First-principles data

L10 IrMn (P4/mmm) / DFT-r2SCAN / electronic density of states near the Fermi level (within about 0.4 eV) 1.111 states/eV per atom / largest local spin magnetic moment μ_spin 3.437 μB
ordered Cs1.5Rb0.5Se (P-4m2) / DFT-PBEsol / lowest Γ-point phonon frequency excluding acoustic modes (imaginary reported as negative) 37.83 cm-1 / direction-averaged optical dielectric constant 3.614 / orientationally averaged refractive index in the long-wavelength limit 1.901